Computed values

Compound & Space group & System & Functional & Remark & Result \\
\hline
Ir1 Nb1 Ni4 & No. 216 & neutral Ni-on-Ir antisite, pure-element reservoirs, 24-atom supercell & LDA & doubtful: it includes the strain energy of another functional's geometry & defect formation energy 0.79 eV \\
Sb1 Sc2 Te1 & No. 166 & - & PBEsol & without LO-TO splitting & highest-frequency Γ mode without LO–TO splitting 224 cm-1 \\
Ba1 Ca4 Sr8 & - & slab cut parallel to the (100) plane, roughly 7 angstroms thick, using the ordered phase's crystallographic axes & HSE06 & - & computed band gap 0.00 eV \\
BiYO3 & Pna21 & - & HSE06 & - & optical transition energy (median) 7.779 eV \\